DFT results

According to r2SCAN, Ba2Au5Ga3 (P-4m2) has an interband part of Im ε(ω) at a photon energy of 3 eV of 6.9 and an interband part of Im ε(ω) at a photon energy of 5 eV of 6.2.
According to r2SCAN+rVV10 shifted to the HSE06 gap, Cs4AuIBr2 (P2/m) has a n∞ of 1.77, an electronic contribution to the dielectric constant of 3.12, a refractive index at 589 nm of 1.83, a birefringence in the long-wavelength limit of 0.001, a Δn at 589 nm of 0.003 and an Abbe number of 17.
According to r2SCAN, ZrPtCuIn (F-43m) has a mean Bader atomic volume of zirconium of 13.6 Å³, a mean Bader atomic volume of platinum of 23.4 Å³, a mean Bader atomic volume of copper of 14.8 Å³ and a mean Bader atomic volume of indium of 17.1 Å³.
At the r2SCAN+rVV10 level, GaSiSe3 (P-31m) shows a CBM effective mass of 0.27 m_e.